formula, space group, system, functional, remark, result
β-gallium oxide, -, complex formed by a tin-on-gallium substitution and hydrogen at an interstitial site (Sn_Ga–H_i), HSE, shallow levels aren't counted, maximum stable defect charge q 2 e; lowest stable q 0 e
4H-barium ruthenate(10-10) surface, -, "terminated by 2 O, with BaRu2 beneath and, on the other side, Ba2O2-terminated, with 2 O beneath", r²SCAN, -, "mean E_surf 1.08 J/m^2; average of the principal surface stresses (mean of both faces, tension positive) 0.1 N/m"
anatase titanium dioxide, I4_1/amd, complex formed by an aluminum-on-titanium substitution and a nitrogen-on-oxygen substitution (AlTi–NO), HSE, shallow levels aren't counted, lowest stable q -2 e
orthorhombic HgCdSe2(010) surface, Pmn2_1, "CdSe-terminated, with CdSe beneath, from the bulk band edges", HSE, -, ionization energy 6.05 eV
tetragonal BaAl4(001) surface, I4/mmm, "terminated by a half-occupied layer of Ba, with Al beneath", r²SCAN, -, workfunction 2.24 eV
orthorhombic CaNiGe2, Cmcm, "Ge and Ni on each other's sites, charge: 0", r²SCAN, -, swap energy ΔE_swap for two nearby atoms 0.75 eV
triclinic CaZrGeO5(10-2) surface, P-1, "O-terminated, with O and O beneath", r²SCAN, -, calculated band gap at the surface 3.82 eV
orthorhombic SiSeS, Cmmm, "nitrogen-on-sulfur substitution (NS), in the growth regime where the defect forms most readily", r2SCAN+rVV10 with HSE06 band edges, further charges may be stable, defect formation energy E^f for a mid-gap Fermi level 2.35 eV